- bilayer of PtSSe (Se-Pt-S from the bottom) on H-MoTe2 in AbA CaB stacking, stacking listed bottom to top, anions in uppercase, layers strained to a common in-plane lattice constant: rev-vdW-DF2 (remark: not checked against measurements; sensitive to the choice of valence shells) ΔE relative to AbA BcA stacking 2.99 meV per unit cell, vertical distance between the nearest atomic planes of adjacent layers 3.220 Å